FeGa5 in I4/mcm
functional: PBEsol+DMFT
highest long-lived on-site d-electron moment in the paramagnetic (PM) phase: 0.709 μ_B
largest instantaneous d-shell moment m_inst: 1.821 μ_B

Cu2HgSnS4 in Pmn21, (0 1 0) slab, 13.4 Å film
functional: PBEsol
E_vac − EF: 5.17 eV